Simulation summary

Q: What does DFT (LDA) give for the Hᵢ× defect in ordered Ge₀.₁₂₅Si₀.₈₇₅ (R3m, #160) (simulation box of 32 atoms)?
A: The maximum host-atom displacement Δr_max is 0.268 Å.

Q: What does PBE+D3(BJ) give for the Oᵢ× defect in ordered SbTe₀.₅Se₀.₅ (P3m1, #156) (simulation box of 36 atoms)?
A: The maximum host-atom displacement Δr_max is 0.510 Å.

Q: What does DFT-PBE give for the Coᵢ× defect in CoSi₂ (cobalt silicide) (I4/mmm, #139) (24-atom supercell at -1.2% (001) epitaxial strain)?
A: The maximum host-atom displacement Δr_max is 0.095 Å.

Task: estimate the DFT-PBEsol result for the Liᵢ× defect in Al4 N3 P1 (P3m1, #156) (simulation box of 32 atoms).
Answer: maximum host-atom displacement Δr_max 0.328 Å

Q: What does DFT-PBEsol give for the Liᵢ× defect in Li1 P1 S4 Zn1 (I4̄, #82) (simulation box of 35 atoms)?
A: The maximum host-atom displacement Δr_max is 0.114 Å.

Task: estimate the DFT-PBE result for the Cᵢ× defect in A15 Zr₃Au (simulation box of 32 atoms).
Answer: maximum host-atom displacement Δr_max 0.400 Å

Task: estimate the DFT (r2SCAN) result for the Teᵢ× defect in B8 MgTe (simulation box of 48 atoms).
Answer: maximum host-atom displacement Δr_max 1.295 Å

Task: estimate the DFT-PBEsol result for the Hᵢ× defect in RbMnSb (rubidium manganese antimonide) (P4/nmm, #129) (biaxially strained by -1.5% in the (001) plane (ordered-cell indices), supercell of 24 atoms).
Answer: maximum host-atom displacement Δr_max 0.142 Å

Q: What does PBE+D3(BJ) give for the Liᵢ× defect in Se (P3₁21, #152) (simulation box of 27 atoms)?
A: The maximum host-atom displacement Δr_max is 0.206 Å.

Q: What does DFT (r2SCAN) give for the Cdᵢ× defect in CdZn₂O₃ (cadmium zinc oxide) (Cmc2₁, #36) (simulation box of 24 atoms)?
A: The maximum host-atom displacement Δr_max is 1.967 Å.

Task: estimate the rev-vdW-DF2 result for the Liᵢ× defect in 2H-WSe₂ (simulation box of 24 atoms).
Answer: maximum host-atom displacement Δr_max 0.095 Å

Q: What does DFT (r2SCAN) give for the Hᵢ× defect in ordered In₀.₅Ga₀.₅As (P1, #1) (simulation box of 24 atoms)?
A: The maximum host-atom displacement Δr_max is 0.476 Å.